According to r²SCAN+rVV10 on rev-vdW-DF2 geometries, an ordered monolayer of the phosphonic acid C11H23O3P (R-PO(OH)2 → RPO3H* + ½ H2, R = undec-10-enyl) on clean Co(0001) (3.17 × 10¹⁴ molecules/cm², 1 per cell) (remark: not checked against measurements; uncertain by about 0.2 μB) has a change in spin moment of the ferromagnetic slab upon adsorption of 0.3 μB per molecule.